With r2SCAN, we obtain for HgHf2Zr3Ta2O16 (P1) (temperature: 300) a r2SCAN Boltzmann-transport lattice thermal conductivity κ_l along the best-conducting direction at 300 K of 4.77 W/m·K, an average lattice thermal conductivity κ_L at 300 K without isotope scattering (Boltzmann transport equation, r2SCAN) of 4.27 W/m·K, a 4-phonon to total scattering rate ratio for heat-carrying modes (phonon BTE, r2SCAN, 300 K) of 3.6 %, a r2SCAN BTE mean free path Λ_50 at 50% thermal conductivity accumulation at 300 K of 43.7 nm, an a-axis lattice thermal conductivity at 300 K (r2SCAN, phonon BTE) of 3.73 W/m·K and a lattice thermal cond. κ_latt ∥ b (T = 300 K, r2SCAN, Boltzmann eq.) of 4.35 W/m·K. Calculations on CuRhTe2 (P-3m1) with r2SCAN yield an average volume per atom of 20.6 Å³ per atom. With r2SCAN, harmonic, we obtain for Sc9W11Ge4Si12 (Pm, no. 6) (element: Ge) a min ω_opt(Γ) (r2SCAN, < 0 if imaginary) of 64 1/cm, a highest zone-centre mode frequency from r²SCAN, neglecting LO–TO splitting of 436 1/cm, a lowest cell-doubling phonon frequency (r2SCAN, negative if imaginary) of 40 1/cm, a r2SCAN most negative phonon frequency (0 if no imaginary modes) of 0 1/cm, a phonon cutoff frequency from r2SCAN of 439 1/cm and an average phonon frequency ⟨ω⟩ calculated with r2SCAN of 239 1/cm. With r2SCAN, we obtain for Zr5Si4O2S4 (I4mm, no. 107) an average volume per atom of 16.1 Å³ per atom. With derived from AMSET without the carriers' screening of phonons (r2SCAN's bands fitted to HSE06's, with spin-orbit coupling), and from the phonons' Boltzmann equation (r2SCAN+rVV10), we obtain for ordered CdSb0.5As0.5 (P21/c, no. 14) (temperature: 300) a dimensionless figure of merit at 600 K, optimized over hole concentration, with the phonon thermal conductivity scaled from 300 K of 1.43. Calculations on the (100) surface of PrScO3 (Pnma) with r2SCAN yield a γ_surf of 1.34 J/m². Calculations on arsenopyrite (iron arsenic sulfide) with r2SCAN+rVV10 yield a modulus of rigidity (G) of 133 GPa and a Young's modulus of elasticity of 312 GPa. Calculations on RuIr2ZnGa2Ge2 (Pnna) with r2SCAN yield an average volume per atom of 15.0 Å³ per atom. Calculations on the (310) surface of Ca3SnTe4 (Pm-3m) with r2SCAN yield a γ_surf of 0.42 J/m². With Meep, on r2SCAN with the gap of HSE06, we obtain for Sc3MoN4 (P2/c) an ER of the wire-grid polarizer (WGP) at 365 nm of 21.3 dB and a transmission of the wire grid at 365 nm of 65 %. Calculations on MnOs3Al2 (P-3m1, no. 164) with r2SCAN yield a computed bandgap energy of 0.00 eV. With r2SCAN, we obtain for a (10-10)-oriented surface of tantalum carbide (P63/mmc, no. 194) a work function of 3.62 eV. In the lab, TaC (Fm-3m) shows a work function of 3.8 eV.